Formula & Symmetry & System & Functional & Electronic DOS in a window of about ±0.2 eV centered on the Fermi energy [states/eV per atom] \\
\hline
yttrium hexaboride & Pm-3m, no. 221 & at 7.5 GPa & PBEsol & 0.117 \\